Computed values

Ag4InBi (#216) by r2SCAN meta-GGA → interband ε2 (3 eV) 11, interband ε2 (5 eV) 4.3